Calculated properties

## La3YIn2Se3S3 in Cm
r2SCAN results
average distance from the In site to its 6 nearest neighbors: 3.132 Å

## ordered In2S2.5Te0.5 in C2/m
r2SCAN results
average distance from the In site to its 6 nearest neighbors: 2.736 Å